Calculations on the elementary step CH3* + O* → CH2* + OH* on Ni(111) with rev-vdW-DF2 (remark: not checked against measurements) yield a reaction energy E_rxn, non-interacting separate adsorbates of 0.24 eV.
Calculations on the reaction BCl2* → BCl* + Cl* on Ru(0001) with optB88-vdW//rev-vdW-DF2 (remark: not checked against measurements) yield a reaction energy E_rxn, non-interacting separate adsorbates of -1.07 eV.
With ωB97M-V//r²SCAN+rVV10, we obtain for the reaction OH* + BuPO3H2 → O2P(OH)Bu* + H2O (BuPO3H2 = butylphosphonic acid) on a-HfO2 with a surface OH coverage of 6.7 per nm² (1.19 nm² surface unit cell) (remark: not checked against measurements; one patch of a glass that a learned potential made) an energy of the adsorbed products relative to the separated reactants of -2.25 eV, a ΔE, separated reactants → separated products of -1.73 eV and a by-product desorption energy of 0.52 eV.
Calculations on the reaction WOBr2* → WOBr* + Br* on W(110) with rev-vdW-DF2 (remark: this method puts whole depositions too far uphill) yield a reaction energy E_rxn, non-interacting separate adsorbates of -1.02 eV.